Calculated properties

According to HSE06, interstitial Au in wurtzite GaN in P63mc (charge +2, spin 1/2, about Cs symmetry, nucleus: Ga with 4 N at 1.95 to 1.98 Å, 2.75 Å from the atom with the most spin) (remark: the isotropic part lacks core polarization) has a Fermi contact term for ⁶⁹Ga of -16.5 MHz and an axial hyperfine coupling constant b of ⁶⁹Ga (with A∥ = a + 2b) of 0.61 MHz.